Computed values

With r2SCAN on HSE06 geometries, we obtain for Si on N's site in wurtzite AlN (space group P63mc) (charge 0, spin 1/2, about C1 symmetry, nucleus: Al with 4 N at 1.87 to 1.90 Å, 4.84 Å from the atom with the most spin, mean of 2 alike) (remark: the sign means little, as η is near 1) a ²⁷Al quadrupolar coupling constant of 2.12 MHz.

With HSE06 hybrid DFT, we obtain for a Ge atom occupying an Al lattice site complexed with an Al-site vacancy in α-Al2O3 (space group R-3c, #167) (charge +1, spin 3/2, about C3 symmetry, nucleus: Al with 6 O at 1.82 to 2.00 Å, 1.93 Å from the atom with the most spin, mean of 3 alike) (remark: a state with opposed spins is lower; the ground state is unsure) a ²⁷Al quadrupolar coupling constant of 3.49 MHz, a η_EFG of 0.64, a ∫(ρ↑ − ρ↓) dV over the atom's Voronoi cell of -0.007 electrons, an integrated s spin density inside the atomic PAW sphere of -0.003 electrons, an integrated p spin density inside the atomic PAW sphere of -0.004 electrons and a d-orbital spin population in the atom's PAW sphere of -0.001 electrons.